Simulation summary

Compound	System	Method	Remark	Result
cleavage of the In–P bond by HF in water for the InCl2(H2O)-PH2 cluster model of InP	3 added explicit waters, c(etchant) = 1 mol/L, via initial addition of the new group to the metal	ωB97M-V/SMD//B3LYP-D4	this method missed its lab check; the metal has fewer neighbors than in many solids, so may react far more easily than its film; the metal may hold too few waters; ωB97M-V's barriers on metals are below measured ones	free energy of activation ΔG_act (25 °C, max. rise from reactants or any prior minimum) 66.2 kJ mol⁻¹; log10 of the per-bond transition state theory rate in s⁻¹ at 25 °C in 1 M etchant 1.2
Hf–O bond-breaking step in the wet etching of HfO2 (modeled by the Hf(OH)3-OHf(OH)3 cluster) by aqueous HO2⁻ with retention of the etchant's O–O bond	3 added explicit waters, c(etchant) = 1 mol/L, via initial addition of the new group to the metal	ωB97M-V/C-PCM//B3LYP-D4	this method missed its lab check; the metal has fewer neighbors than in many solids, so may react far more easily than its film; the metal may hold too few waters; ωB97M-V's barriers on metals are below measured ones; forms with a further bridge, which can be much lower, were left out	free energy of activation ΔG_act (25 °C, max. rise from reactants or any prior minimum) 67.1 kJ mol⁻¹; log10 of the per-bond transition state theory rate in s⁻¹ at 25 °C in 1 M etchant 1.0
aqueous-phase F⁻-induced B–O cleavage of the borosilicate glass model BF2–OSi(OH)3	3 additional explicit H₂O, etchant at 1 mol L⁻¹, associative reaction path	ωB97M-V/C-PCM//B3LYP-D4	this method missed its lab check; a lower path may exist	ΔG‡(25 °C, largest rise from reactants or any earlier minimum, incl. off-path) 138.0 kJ mol⁻¹; log10 of the per-bond transition state theory rate in s⁻¹ at 25 °C in 1 M etchant -11.4
the aqueous cleavage of the Si-O bond of Si(OH)2-O in the ring Si(OH)2O(SiH2O)4 (a cluster model of SiO2) by water	3 further explicit waters, in pure water, associative path	PBE0-D3(BJ)/SMD//B3LYP-D4	this method missed its lab check	free energy of activation ΔG_act (25 °C, max. rise from reactants or any prior minimum) 77.6 kJ mol⁻¹; log10 of the per-bond transition state theory rate in s⁻¹ at 25 °C in pure H2O -0.8
rupture of the Si–O bond of Si(OH)F2-OSiH3 (a molecular model of SiO2) by H2PO4⁻-assisted water attack in aqueous medium	3 additional explicit H₂O, etchant at 1 mol L⁻¹, associative reaction path	ωB97M-V/SMD//B3LYP-D4	this method missed its lab check	free energy of activation ΔG_act (25 °C, max. rise from reactants or any prior minimum) 35.7 kJ mol⁻¹; log10 of the per-bond transition state theory rate in s⁻¹ at 25 °C in 1 M etchant 6.5; dilute-limit log k at 25 °C (k = second-order Eyring rate constant per bond in M⁻¹ s⁻¹) 6.5
reaction of the silicon oxynitride model cluster SiF3-OSi(NH2)3 with aqueous OH⁻ to break the Si–O bond	with 3 extra explicit water molecules and 1 M etchant, via an associative route other than the lowest route identified	LC-ωPBE-D3(BJ)/SMD//B3LYP-D4	this method missed its lab check	free energy of activation ΔG_act (25 °C, max. rise from reactants or any prior minimum) 56.0 kJ mol⁻¹
water-induced Si-C bond scission in the SiF3-CH2CH2SiH3 cluster model of SiC or SiCO in aqueous solution	neat H₂O, associative path, 3 added explicit H₂O	LC-ωPBE-D3(BJ)/SMD//B3LYP-D4	this method missed its lab check	free energy of activation ΔG_act (25 °C, max. rise from reactants or any prior minimum) 143.9 kJ mol⁻¹; log10 of the per-bond transition state theory rate in s⁻¹ at 25 °C in pure H2O -12.4
aqueous oxidation of the Si-H bond of Si(SiH3)(PH2)(OH)-H (a cluster model of silicon with phosphorus) by HO2⁻	explicit solvation by 3 extra waters, 1 molar etchant, oxidation in more than one elementary step	PBE0-D3(BJ)/SMD//B3LYP-D4	this method missed its lab check	free energy of activation ΔG_act (25 °C, max. rise from reactants or any prior minimum) 46.8 kJ mol⁻¹; log10 of the per-bond transition state theory rate in s⁻¹ at 25 °C in 1 M etchant 4.6
aqueous cleavage of the Si-P bond of SiH2(OH)-PH2 (a cluster model of phosphorus-doped silicon) by HF	with 3 extra explicit water molecules and 1 M etchant, via an associative route other than the lowest route identified	DLPNO-CCSD(T)/CBS//B3LYP-D4 plus ωB97M-V/SMD solvation	this method missed its lab check	free energy of activation ΔG_act (25 °C, max. rise from reactants or any prior minimum) 68.4 kJ mol⁻¹
aqueous cleavage of the Si-Br bond of Si(SiH3)3-Br (a cluster model of silicon after a halogen's etch) by water (helped by F⁻)	3 extra explicit H2O, [etchant] = 1 M, direct, adduct-free alternative to the lowest pathway found	PBE0-D3(BJ)/SMD//B3LYP-D4	this method missed its lab check; rough, as a constrained structure stands in for a saddle	free energy of activation ΔG_act (25 °C, max. rise from reactants or any prior minimum) 34.4 kJ mol⁻¹
aqueous cleavage of the Si-O bond of Si(OH)2-O in the ring Si(OH)2O(SiH2O)4 (a cluster model of SiO2) by HF	3 additional explicit H₂O, etchant at 1 mol L⁻¹, associative reaction path	PBE0-D3(BJ)/SMD//B3LYP-D4	this method missed its lab check	free energy of activation ΔG_act (25 °C, max. rise from reactants or any prior minimum) 50.8 kJ mol⁻¹; log10 of the per-bond transition state theory rate in s⁻¹ at 25 °C in 1 M etchant 3.9
the aqueous cleavage of the Ga-Sb bond of Ga(OH)2(H2O)-SbH2 (a cluster model of GaSb) by HCl	3 further explicit waters, etchant at 1 mol/L, its parts already together, a path on which the metal first binds the new group	r2SCAN-D4/SMD//B3LYP-D4	this method missed its lab check; the metal has fewer neighbors than in many solids, so may react far more easily than its film; the metal may hold too few waters; ωB97M-V's barriers on metals are below measured ones	free energy of activation ΔG_act (25 °C, max. rise from reactants or any prior minimum) 90.9 kJ mol⁻¹; log10 k (Eyring, per bond, k in s⁻¹, 25 °C, 1 M preassociated etchant) -3.1
HF-mediated Si–O bond hydrolysis in SiF3–OSiH3 (SiO2 cluster model) in water	3 additional explicit H₂O, etchant at 1 mol L⁻¹, associative reaction path	ωB97M-V/C-PCM//B3LYP-D4	this method missed its lab check	ΔG‡(25 °C, largest rise from reactants or any earlier minimum, incl. off-path) 54.0 kJ mol⁻¹; log10 of the per-bond transition state theory rate in s⁻¹ at 25 °C in 1 M etchant 3.3
the aqueous cleavage of the Al-N bond of Al(OH)2(H2O)-NHAl(OH)2(H2O) (a cluster model of AlN) by HF2⁻	3 further explicit waters, etchant at 1 mol/L, a path on which the metal first binds the new group	DLPNO-CCSD(T)/CBS//B3LYP-D4 plus ωB97M-V/SMD solvation	this method missed its lab check; the metal has fewer neighbors than in many solids, so may react far more easily than its film; the metal may hold too few waters; ωB97M-V's barriers on metals are below measured ones; forms with a further bridge, which can be much lower, were left out	free energy of activation ΔG_act (25 °C, max. rise from reactants or any prior minimum) 48.6 kJ mol⁻¹; log10 of the per-bond transition state theory rate in s⁻¹ at 25 °C in 1 M etchant 4.3
the aqueous cleavage of the Ga-O bond of Ga(OH)F(H2O)-OGa(OH)2(H2O) (a cluster model of Ga2O3) by HF	3 further explicit waters, etchant at 1 mol/L, a path on which the metal first binds the new group	r2SCAN-D4/SMD//B3LYP-D4	this method missed its lab check; the metal has fewer neighbors than in many solids, so may react far more easily than its film; the metal may hold too few waters; ωB97M-V's barriers on metals are below measured ones; forms with a further bridge, which can be much lower, were left out	free energy of activation ΔG_act (25 °C, max. rise from reactants or any prior minimum) 35.8 kJ mol⁻¹; log10 of the per-bond transition state theory rate in s⁻¹ at 25 °C in 1 M etchant 6.5
OH⁻-mediated Si–Ge bond scission in the SiGe model cluster Si(GeH3)(OH)2-GeH3 in water	3 additional explicit H₂O, etchant at 1 mol L⁻¹, associative reaction path	DLPNO-CCSD(T)/CBS//B3LYP-D4 plus ωB97M-V/SMD solvation	this method missed its lab check; ωB97M-V's barriers for Ge and SiGe are far above those from measured etch rates	free energy of activation ΔG_act (25 °C, max. rise from reactants or any prior minimum) 55.8 kJ mol⁻¹; log10 of the per-bond transition state theory rate in s⁻¹ at 25 °C in 1 M etchant 3.0
GeF3–SnH3 + H2O (aqueous Ge–Sn cleavage, GeSn cluster model)	alternative associative route rather than the lowest found, in neat water with 3 additional explicit waters	LC-ωPBE-D3(BJ)/SMD//B3LYP-D4	this method missed its lab check	free energy of activation ΔG_act (25 °C, max. rise from reactants or any prior minimum) 189.7 kJ mol⁻¹
the aqueous cleavage of the Si-O bond of Si(OH)3-OSi(OH)3 (a cluster model of SiO2) by HF2⁻	no further explicit waters, etchant at 1 mol/L, associative path	PBE0-D3(BJ)/SMD//B3LYP-D4	this method missed its lab check; with so few waters the separated reactants lie too high, so the etchant seems too reactive	free energy of activation ΔG_act (25 °C, max. rise from reactants or any prior minimum) 47.6 kJ mol⁻¹; log10 of the per-bond transition state theory rate in s⁻¹ at 25 °C in 1 M etchant 4.4
aqueous-phase reaction of NH2O⁻ with Si(SiH3)(OH)2-SiH3 (Si cluster model) that breaks the Si-Si bond	3 additional explicit H₂O, etchant at 1 mol L⁻¹, associative reaction path	ωB97M-V/C-PCM//B3LYP-D4	this method missed its lab check	free energy of activation ΔG_act (25 °C, max. rise from reactants or any prior minimum) 39.5 kJ mol⁻¹; log10 of the per-bond transition state theory rate in s⁻¹ at 25 °C in 1 M etchant 5.9
aqueous cleavage of the Sn-O bond of Sn(OH)3-OIn(OH)2(H2O) (a cluster model of an oxide of In, Ga, Zn or Sn, such as IGZO or ITO) by HF2⁻	3 added explicit waters, c(etchant) = 1 mol/L, via initial addition of the new group to the metal	LC-ωPBE-D3(BJ)/SMD//B3LYP-D4	this method missed its lab check; the metal has fewer neighbors than in many solids, so may react far more easily than its film; the metal may hold too few waters; ωB97M-V's barriers on metals are below measured ones; forms with a further bridge, which can be much lower, were left out	free energy of activation ΔG_act (25 °C, max. rise from reactants or any prior minimum) 57.3 kJ mol⁻¹; log10 of the per-bond transition state theory rate in s⁻¹ at 25 °C in 1 M etchant 2.8
the aqueous cleavage of the Si-H bond of Si(OSiH3)(SiH3)(OH)-H (a cluster model of silicon with oxygen) by HF	3 further explicit waters, etchant at 1 mol/L, an alternative to the lowest path found, associative path	ωB97M-V/SMD//B3LYP-D4	this method missed its lab check	free energy of activation ΔG_act (25 °C, max. rise from reactants or any prior minimum) 69.9 kJ mol⁻¹
aqueous cleavage of the Ge-S bond of Ge(OH)3-SGeH3 (a cluster model of sulfur-passivated germanium) by HF	3 additional explicit H₂O, etchant at 1 mol L⁻¹, associative reaction path	ωB97M-V/SMD//B3LYP-D4	this method missed its lab check; a lower path may exist	free energy of activation ΔG_act (25 °C, max. rise from reactants or any prior minimum) 79.9 kJ mol⁻¹; log10 of the per-bond transition state theory rate in s⁻¹ at 25 °C in 1 M etchant -1.2; dilute-limit log k at 25 °C (k = second-order Eyring rate constant per bond in M⁻¹ s⁻¹) -1.2
aqueous-phase reaction of NH2O⁻ with SiH2(SiH3)-SiH3 (Si cluster model) that breaks the Si-Si bond	3 additional explicit H₂O, etchant at 1 mol L⁻¹, associative reaction path	r2SCAN-D4/SMD//B3LYP-D4	this method missed its lab check	free energy of activation ΔG_act (25 °C, max. rise from reactants or any prior minimum) 64.9 kJ mol⁻¹; log10 of the per-bond transition state theory rate in s⁻¹ at 25 °C in 1 M etchant 1.4
aqueous cleavage of the Ti-N bond of Ti(OOH)(OH)2-NHTi(OH)3 (a cluster model of titanium nitride in peroxide) by acid hydrolysis with H3O⁺	microsolvated by 3 additional H2O, c(etchant) = 1 mol/L, bond hydrolysis	PBE0-D3(BJ)/SMD//B3LYP-D4	this method missed its lab check; the metal has fewer neighbors than in many solids, so may react far more easily than its film; the metal may hold too few waters; ωB97M-V's barriers on metals are below measured ones; forms with a further bridge, which can be much lower, were left out	free energy of activation ΔG_act (25 °C, max. rise from reactants or any prior minimum) 32.0 kJ mol⁻¹; log10 of the per-bond transition state theory rate in s⁻¹ at 25 °C in 1 M etchant 7.2
wet-etch step in which aqueous OH⁻ breaks the SiH(OH)-Si bond on a Si(100)-like edge of the H-capped Si10 cage	3 extra explicit H2O, [etchant] = 1 M, direct, adduct-free alternative to the lowest pathway found	r2SCAN-D4/SMD//B3LYP-D4	this method missed its lab check	free energy of activation ΔG_act (25 °C, max. rise from reactants or any prior minimum) 62.1 kJ mol⁻¹
the aqueous cleavage of the Si-Si bond of Si(SiH3)2(OH)-SiH3 (a cluster model of silicon) by F⁻ with NH4⁺	3 further explicit waters, etchant at 1 mol/L, its parts already together, an alternative to the lowest path found, direct path with no adduct	LC-ωPBE-D3(BJ)/SMD//B3LYP-D4	this method missed its lab check; rough, as a constrained structure stands in for a saddle	free energy of activation ΔG_act (25 °C, max. rise from reactants or any prior minimum) 93.4 kJ mol⁻¹
reaction of the silicon oxynitride model cluster Si(NH2)(OH)2-OSiH3 with aqueous HF2⁻ to break the Si–O bond	3 additional explicit H₂O, etchant at 1 mol L⁻¹, associative reaction path	LC-ωPBE-D3(BJ)/SMD//B3LYP-D4	this method missed its lab check; probably overstates the barrier, as another protonated group would leave first	free energy of activation ΔG_act (25 °C, max. rise from reactants or any prior minimum) 67.0 kJ mol⁻¹; log10 of the per-bond transition state theory rate in s⁻¹ at 25 °C in 1 M etchant 1.0
ScF2(H2O)–OSc(OH)2(H2O) + H2O (aqueous Sc–O cleavage, Sc2O3 cluster model)	extra explicit H2O: 3, medium: pure water, reaction: hydrolysis	ωB97M-V/C-PCM//B3LYP-D4	this method missed its lab check; the metal has fewer neighbors than in many solids, so may react far more easily than its film; the metal may hold too few waters; ωB97M-V's barriers on metals are below measured ones; forms with a further bridge, which can be much lower, were left out	free energy of activation ΔG_act (25 °C, max. rise from reactants or any prior minimum) 60.0 kJ mol⁻¹; log10 of the per-bond transition state theory rate in s⁻¹ at 25 °C in pure H2O 2.3
the aqueous oxidation of the Si-H bond of Si(GeH3)F2-H (a cluster model of SiGe) by HO2⁻	3 further explicit waters, etchant at 1 mol/L, an alternative to the lowest path found, multistep oxidation	r2SCAN-D4/SMD//B3LYP-D4	this method missed its lab check; rough, as a constrained structure stands in for a saddle	free energy of activation ΔG_act (25 °C, max. rise from reactants or any prior minimum) 21.8 kJ mol⁻¹
Ge–H bond rupture by H2O attack on the Ge model cluster GeH(GeH3)2–H in liquid water	direct mechanism in pure water, no adduct, 3 extra explicit H2O	r2SCAN-D4/SMD//B3LYP-D4	this method missed its lab check; ωB97M-V's barriers for Ge and SiGe are far above those from measured etch rates	free energy of activation ΔG_act (25 °C, max. rise from reactants or any prior minimum) 167.4 kJ mol⁻¹; log10 of the per-bond transition state theory rate in s⁻¹ at 25 °C in pure H2O -16.5
aqueous cleavage of the Si-Si bond of SiH(OSiH3)2-SiH3 (a cluster model of silicon's native oxide) by F⁻	3 additional explicit H₂O, etchant at 1 mol L⁻¹, associative reaction path	DLPNO-CCSD(T)/CBS//B3LYP-D4 plus ωB97M-V/SMD solvation	this method missed its lab check; B3LYP-D4 and ωB97M-V disagree, so the saddle may be misplaced	free energy of activation ΔG_act (25 °C, max. rise from reactants or any prior minimum) 63.1 kJ mol⁻¹; log10 of the per-bond transition state theory rate in s⁻¹ at 25 °C in 1 M etchant 1.7
the aqueous oxidation of the Ge-Si bond of GeH(GeH3)(SiH3)-SiH3 (a cluster model of SiGe) by H2O2	3 further explicit waters, etchant at 1 mol/L, an alternative to the lowest path found, one-step oxidation	ωB97M-V/C-PCM//B3LYP-D4	this method missed its lab check; ωB97M-V's barriers for Ge and SiGe are far above those from measured etch rates	free energy of activation ΔG_act (25 °C, max. rise from reactants or any prior minimum) 143.9 kJ mol⁻¹